{"compound": "orthorhombic K3Na4Si3(BF4)F18", "space_group": "Imm2", "method": "r2SCAN", "energy of formation [eV/atom]": -3.35}
{"compound": "monoclinic MnS6F2", "space_group": "C2/m", "method": "r2SCAN+rVV10", "energy of formation [eV/atom]": -0.78}
{"compound": "tetragonal GdCuOSe", "space_group": "P4/nmm", "method": "r2SCAN", "energy of formation [eV/atom]": -2.15}
{"compound": "tetragonal Mg2VO4", "space_group": "I4_1/amd", "method": "r2SCAN+U", "energy of formation [eV/atom]": -2.79}
{"compound": "rhombohedral Mg2FePtO6", "space_group": "R3", "method": "r2SCAN+U", "energy of formation [eV/atom]": -1.83}
{"compound": "rhombohedral LuHCl", "space_group": "R-3m", "method": "r2SCAN+rVV10", "energy of formation [eV/atom]": -1.62}
{"compound": "orthorhombic Sr2Fe3O3S2", "space_group": "Pbam", "method": "r2SCAN", "energy of formation [eV/atom]": -1.77}
{"compound": "tetragonal ScTiO", "space_group": "P4/nmm", "method": "r2SCAN", "energy of formation [eV/atom]": -2.11}
{"compound": "orthorhombic La2ScSbO7", "space_group": "Imma", "method": "r2SCAN", "energy of formation [eV/atom]": -3.19}
{"compound": "triclinic Ga2CrS4", "space_group": "P-1", "method": "r2SCAN+rVV10", "energy of formation [eV/atom]": -0.84}
{"compound": "orthorhombic CaO3", "space_group": "Aea2", "method": "r2SCAN", "energy of formation [eV/atom]": -1.54}
{"compound": "monoclinic TaS4", "space_group": "C2/c", "method": "r2SCAN+rVV10", "energy of formation [eV/atom]": -0.70}
{"compound": "CaInMoF6", "space_group": "P-31c", "method": "r2SCAN+U", "energy of formation [eV/atom]": -2.99}
{"compound": "mayenite electride (Ca6Al7O16)", "method": "r2SCAN", "energy of formation [eV/atom]": -3.27}
{"compound": "rhombohedral Al3Sn(BO3)4", "space_group": "R32", "method": "r2SCAN", "energy of formation [eV/atom]": -2.70}
{"compound": "cubic ZrV2O7", "space_group": "Pa-3", "method": "r2SCAN", "energy of formation [eV/atom]": -2.89}